Computed values

When N_C (site 3 of 3) in Zr3Ta2C5 (R-3m, No. 166) (5% N) is calculated with r2SCAN, the lattice constant a is 3.247 Å, the lattice constant c is 39.90 Å, the average nearest-neighbor distance at the 6-coordinate dopant site is 2.323 Å and the relative change in volume per atom is -0.390 %.